Al2O3, primary knock-on aluminum atom, corundum lattice, primary knock-on atom with 6 bonds to O, 190-atom simulation cell at 0 K, initial velocity along [1 -0.1 -0.9 0.02], 42° off the direction of a bond partner, impact parameter 0.5 Å for the Al atom 2.8 Å ahead
functional: r²SCAN molecular dynamics
peak kinetic energy of any non-PKA atom (42.8 eV recoil): 14.7 eV
peak kinetic energy of any non-PKA atom (51.4 eV recoil): 19.6 eV
peak kinetic energy of any non-PKA atom (61.6 eV recoil): 25.7 eV
peak kinetic energy of any non-PKA atom (74 eV recoil): 33.0 eV
peak kinetic energy of any non-PKA atom (81 eV recoil): 36.9 eV
peak kinetic energy of any non-PKA atom (88.7 eV recoil): 40.9 eV